When the reaction [C7H5O2]* + HfCl4 → Cl* + [C7H5O2]HfCl3* at a full inhibitor layer of benzoic acid (bound by PhCOOH + OH* → C7H5O2* + H2O; 5.0 per nm²), less one molecule per cell, on a-HfO2 slab with 6.7 surface OH per nm² (cell footprint 1.19 nm², gas pressure set to 10 Pa) is calculated with transition-state theory on ωB97M-V//r2SCAN+rVV10 (remark: not checked against measurements; an unconfirmed saddle; in the adsorbed product the ligand only bridges to the surface; one patch of a glass that a learned potential made; other bonds change too; the product can fall back, so it assumes a further step that takes 1 s; with estimated vibrations), the log10 of the net rate per site in s⁻¹, ignoring competing reactions (150 °C) is -7.5, the log10 of the net rate per site in s⁻¹, ignoring competing reactions (250 °C) is -8.7 and the log10 of the net rate per site in s⁻¹, ignoring competing reactions (350 °C) is -9.4.